Simulation summary

[DFT-r2SCAN] baddeleyite-type HfO₂, Na at the Hf position, net spin 1 μB at charge 0 and 0 μB at charge -1, in a metastable form at charge 0 (remark: such energies were too low in their lab check): vertical emission energy for radiative capture of an electron by the defect in charge state 0 = 3.06 eV